[PBEsol on HSE06 geometries] wurtzite GaN (#186), Fe interstitial (Feᵢ), charge +1, spin 3/2, about C3v symmetry, nucleus: Ga with 4 N at 1.86 to 2.09 Å and 1 Fe at 2.29 Å, 2.29 Å from the atom with the most spin, mean of 3 alike: ⁶⁹Ga nuclear quadrupole coupling eQV_zz/h = -49.4 MHz, net unpaired spin inside the atomic Voronoi polyhedron = -0.005 electrons
[HSE06] InGaZnO4 (P2/m), Al on Ga's site next to interstitial F, Ga and Zn ordered in rows, charge +2, spin 3/2, about C1 symmetry, nucleus: Ga with 5 O at 1.89 to 2.10 Å, 4.38 Å from the atom with the most spin: ⁶⁹Ga nuclear quadrupole coupling eQV_zz/h = 12.9 MHz, quadrupole asymmetry parameter = 0.11, net unpaired spin inside the atomic Voronoi polyhedron = -0.013 electrons, integrated s spin density inside the atomic PAW sphere = -0.006 electrons, local p-channel spin population (PAW-sphere projection) = -0.010 electrons
[HSE06] monoclinic Ga₂O₃, N interstitial (Nᵢ), charge +2, spin 1/2, about C1 symmetry, nucleus: Ga with 6 O at 1.89 to 2.21 Å, 2.78 Å from the atom with the most spin: ⁶⁹Ga nuclear quadrupole coupling eQV_zz/h = 19.9 MHz, quadrupole asymmetry parameter = 0.41, net unpaired spin inside the atomic Voronoi polyhedron = 0.005 electrons, integrated s spin density inside the atomic PAW sphere = 0.002 electrons, local p-channel spin population (PAW-sphere projection) = 0.002 electrons, d-orbital spin population in the atom's PAW sphere = 0.001 electrons
[r²SCAN on HSE06 geometries] α-quartz SiO2 (P3221), C on O's site next to Ga on Si's site, charge -1, spin 1, about C1 symmetry, nucleus: Ga with 3 O at 1.81 to 1.82 Å and 1 C at 1.89 Å, part of the defect, 1.89 Å from the atom with the most spin: ⁶⁹Ga nuclear quadrupole coupling eQV_zz/h = -28.6 MHz, net unpaired spin inside the atomic Voronoi polyhedron = 0.019 electrons